DFT results

ordered Hf1.5Zr0.5CN(010) surface [C2/m], 6.5 Å slab; DFT-PBEsol; surface energy σ 3.40 J/m2
Ba2GaAsP(100) surface [Pmmn], 6.4 Å slab; DFT-PBEsol; surface energy σ 0.52 J/m2
Zr2Cu(110) surface [I4/mmm], 4.5 Å slab; PET-MAD-S 1.6 (machine-learned potential); surface energy σ 1.79 J/m2
Ti3Ni2(110) surface [P4/mmm], 4.2 Å slab; PET-MAD-S 1.6 (machine-learned potential); surface energy σ 1.81 J/m2
Mg4ZnIn5 [P4/mmm], (110) surface, 6.7 Å film; PET-OMat-S (machine-learned potential); surface energy σ 0.47 J/m2
Ag3Al(11-20) surface [P-6m2], 8.7 Å slab; DFT-HSE06 (remark: doubtful: it includes the strain energy of another functional's geometry); surface energy σ 0.95 J/m2
RbLiCdS2(010) surface [C2/m], 8.4 Å slab; PET-OMAD-S (machine-learned potential); surface energy σ 0.41 J/m2
YMoO3(100) surface [Pnma], 8.8 Å slab; DFT-PBEsol (remark: not the ground state; doubtful: the cells may be in different spin or electronic states, so their differences needn't come from the stated change); surface energy σ 1.31 J/m2
TaNbMoP3 [Amm2], (010) surface, 6.5 Å film; DFT-HSE06 (remark: doubtful: it includes the strain energy of another functional's geometry); surface energy σ 2.51 J/m2
TaVSi(100) surface [P4/nmm], 12.3 Å slab; DFT-HSE06 (remark: doubtful: it includes the strain energy of another functional's geometry); surface energy σ 3.10 J/m2
Sc4AgZn [P4/mmm], (110) surface, 6.9 Å film; HSEsol (remark: doubtful: it includes the strain energy of another functional's geometry); surface energy σ 1.22 J/m2
TaIr(001) surface [Pmma], 14.4 Å slab; PET-OMAD-S (machine-learned potential); surface energy σ 2.65 J/m2
MoPt3(110) surface [Pmmm], 4.5 Å slab; MACE-MPA-0 (machine-learned potential); surface energy σ 1.78 J/m2
IrPd5(11-20) surface [P-6m2], 4.1 Å slab; vdW-DF3-opt2 (remark: doubtful: it includes the strain energy of another functional's geometry); surface energy σ 2.14 J/m2
BaLaNi2As2(11-20) surface [P-3m1], 4.1 Å slab; DFT-r2SCAN; surface energy σ 0.99 J/m2
Mg4Sn3(110) surface [Immm], 7.9 Å slab; vdW-DF2 (remark: doubtful: it includes the strain energy of another functional's geometry); surface energy σ 0.25 J/m2
BaIrO3(10-10) surface [P63mc], 19.8 Å slab; DFT-r2SCAN; surface energy σ 0.55 J/m2
InSb(101) surface [P42/mnm], 12.0 Å slab; SCAN (remark: doubtful: it includes the strain energy of another functional's geometry); surface energy σ 0.40 J/m2
K5AuP2(11-20) surface [R-3m], 8.3 Å slab; vdW-DF2 (remark: doubtful: it includes the strain energy of another functional's geometry); surface energy σ 0.51 J/m2
ScZr4In(010) surface [Cmmm], 21.2 Å slab; DFT-PBEsol; surface energy σ 2.00 J/m2
ZrNbW2N4 [P-6m2], (11-20) surface, 5.9 Å film; vdW-DF-cx (remark: doubtful: it includes the strain energy of another functional's geometry); surface energy σ 2.50 J/m2
MgPbS2(11-20) surface [R-3m], 9.7 Å slab; DFT-PBEsol; surface energy σ 0.66 J/m2
LaTaN2O(010) surface [P21/m], 5.8 Å slab; r2SCAN+D3(BJ)-ATM; surface energy σ 1.27 J/m2
D022 WNi3(100) surface, 8.9 Å slab; optB86b-vdW (remark: doubtful: it includes the strain energy of another functional's geometry); surface energy σ 3.08 J/m2
Rb2GeBr2I2(001) surface [I4/mmm], 9.1 Å slab; PET-OMat-S+D3(BJ) (machine-learned potential); surface energy σ 0.12 J/m2
ordered Ba0.5Sr0.5WO4(100) surface [I-4m2], 7.8 Å slab; SevenNet-l3i5 (machine-learned potential); surface energy σ 0.26 J/m2
Pd5Ni(110) surface [P4/mmm], 3.8 Å slab; DFT-HSE06 (remark: doubtful: it includes the strain energy of another functional's geometry); surface energy σ 1.51 J/m2
ordered Mg0.4Cd0.6Se0.2Te0.8(11-20) surface [R3m], 9.0 Å slab; DFT (LDA) (remark: doubtful: it includes the strain energy of another functional's geometry); surface energy σ 0.40 J/m2
BaPdP(11-20) surface [P-6m2], 8.3 Å slab; PET-MAD-S 1.6 (machine-learned potential); surface energy σ 0.88 J/m2
Y3NiIn3Sn2(10-10) surface [P-62m], 19.5 Å slab; DFT-PBEsol; surface energy σ 0.88 J/m2
BaTiH4 [R-3m], (11-20) surface, 6.9 Å film; HSE12s (remark: doubtful: it includes the strain energy of another functional's geometry); surface energy σ -0.23 J/m2
Mg2ZnN2(110) surface [I4/mmm], 13.3 Å slab; r2SCAN+D3(BJ)-ATM; surface energy σ 0.89 J/m2